DFT results

Formula & System & Theory & Remark & IIR per cell (E ⊥ surface) [km/mol] \\
\hline
(101) surface of α-cristobalite SiO₂ with 4.9 Q³ silanols/nm² & band of the Si-O stretch of OH bonded to Hf and Si (one mode per cell) at the reacting site after the step O-HfCl3* + H2S → O-HfCl2(SH)* + HCl (earlier: HfCl4 binds at O-H and loses Cl as HCl), 1.6 nm² cell & r2SCAN+rVV10 & not checked against measurements; the product may have lower forms & 55 \\